First-principles data

Measurements on unstrained WS2 (3R, R3m) find an electronic permittivity of 6.8 (along c, 77 K, derived from reflectance at 0.83 um, liquid-nitrogen temperature). PBE+D3(BJ) predicts that WS2 [P63/mmc] (+1.5% biaxial strain in the (0001) plane) has a frequency of the lowest Γ-point optical mode (negative values denote imaginary frequencies) of 28.13 1/cm and an average high-frequency dielectric constant of 11.81.
PET-OMat-S (machine-learned potential) predicts that 2H-SiGe (under biaxial strain of -1.6% in the (0001) plane) has a frequency of the lowest Γ-point optical mode (negative values denote imaginary frequencies) of 72.37 1/cm.
LDA gives B2NP [R3m] (+2% biaxial strain in the (0001) plane, other dimensions held) a frequency of the lowest Γ-point optical mode (negative values denote imaginary frequencies) of 293.1 1/cm.
PET-MAD-S 1.6 (machine-learned potential) gives WHfN [Cm, no. 8] a frequency of the lowest Γ-point optical mode (negative values denote imaginary frequencies) of 87.30 1/cm.
PBEsol predicts that a 2D sheet of GeTe (strained +2% along both in-plane axes) has a frequency of the lowest Γ-point optical mode (negative values denote imaginary frequencies) of 56.51 1/cm.
PBEsol gives GaIn2Sb3 [Imm2, no. 44] (under uniaxial strain of +3.6% in the [100] direction) a frequency of the lowest Γ-point optical mode (negative values denote imaginary frequencies) of 40.29 1/cm.
Tersoff (force field) predicts that ZnO ([11-20] axis strained by +1.5%, remaining dimensions unchanged) has a frequency of the lowest Γ-point optical mode (negative values denote imaginary frequencies) of 132.0 1/cm.
PET-OMat-S (machine-learned potential) gives FeAlNi2 [P4/mmm, no. 123] a frequency of the lowest Γ-point optical mode (negative values denote imaginary frequencies) of 157.8 1/cm.
PET-OMat-S (machine-learned potential) gives AlInN2 [P-6m2, no. 187] a frequency of the lowest Γ-point optical mode (negative values denote imaginary frequencies) of -339.2 1/cm.
Experiment gives unstrained HfSiO4 (phase not stated) an electronic permittivity of 3.8. PBE gives HfSiO4 [P21/m, no. 11] (constrained to the HfTiO4 lattice) a frequency of the lowest Γ-point optical mode (negative values denote imaginary frequencies) of 58.03 1/cm, an average high-frequency dielectric constant of 4.060 and a static refractive index n(0) averaged over directions of 2.015.
As measured, unstrained GaS (P63/mmc) has a refractive index of 2.715 (at 633 nm). As measured, unstrained GaS (hexagonal, P63/mmc) has an electronic permittivity of 5.3 (along c). PBE+D3(BJ) gives beta-GaS [P63/mmc, no. 194] (under uniaxial strain of +0.75% in the [1-100] direction) a frequency of the lowest Γ-point optical mode (negative values denote imaginary frequencies) of 20.67 1/cm, an average high-frequency dielectric constant of 6.505 and a static refractive index n(0) averaged over directions of 2.550.
LDA gives Pb4S2SeTe [P3m1] a frequency of the lowest Γ-point optical mode (negative values denote imaginary frequencies) of 22.15 1/cm.
SevenNet-0 (machine-learned potential) predicts that Ce2SnSiO8 [I-4m2] (+2% biaxial strain in the (110) plane, other dimensions held) has a frequency of the lowest Γ-point optical mode (negative values denote imaginary frequencies) of 51.35 1/cm.
PET-OMAD-S (machine-learned potential) gives Al2Ga4ScYN8 [I-4m2, no. 119] a frequency of the lowest Γ-point optical mode (negative values denote imaginary frequencies) of 106.7 1/cm.
r²SCAN gives AlB2-type YB2 a frequency of the lowest Γ-point optical mode (negative values denote imaginary frequencies) of 351.8 1/cm.
PBEsol gives Zn5CaO6 [R3, no. 146] a frequency of the lowest Γ-point optical mode (negative values denote imaginary frequencies) of 95.90 1/cm.
PET-MAD-S 1.6+D3(BJ) (machine-learned potential) gives Sb2Se2Te [R-3m] (+2% biaxial strain in the (0001) plane, other dimensions held) a frequency of the lowest Γ-point optical mode (negative values denote imaginary frequencies) of 56.21 1/cm.
PET-OMAD-S (machine-learned potential) predicts that SnHfO4 [Cmmm, no. 65] (under uniaxial strain of -2.4% in the [100] direction) has a frequency of the lowest Γ-point optical mode (negative values denote imaginary frequencies) of 67.31 1/cm.
PBEsol gives GaSc2YN4 [I4/mmm, no. 139] (constrained to the YSc2InN4 lattice) a frequency of the lowest Γ-point optical mode (negative values denote imaginary frequencies) of -170.3 1/cm.
PET-MAD-S 1.6 (machine-learned potential) gives AlGaAs2 [P3m1, no. 156] a frequency of the lowest Γ-point optical mode (negative values denote imaginary frequencies) of 55.12 1/cm.
PBEsol predicts that PbAgLiN2 [P-4m2, no. 115] has a frequency of the lowest Γ-point optical mode (negative values denote imaginary frequencies) of 23.15 1/cm.
PBEsol gives Sc2BN3 [Immm, no. 71] a frequency of the lowest Γ-point optical mode (negative values denote imaginary frequencies) of -559.1 1/cm.
PBEsol gives YScInN3 [P3m1] (-3% uniaxial strain along [0001]) a frequency of the lowest Γ-point optical mode (negative values denote imaginary frequencies) of 115.0 1/cm, an average high-frequency dielectric constant of 9.367, a static refractive index n(0) averaged over directions of 3.061 and an optical anisotropy Δn (ne − no) of -0.119.
PBE predicts that Al2CuNi [P4/mmm, no. 123] has a frequency of the lowest Γ-point optical mode (negative values denote imaginary frequencies) of 145.3 1/cm.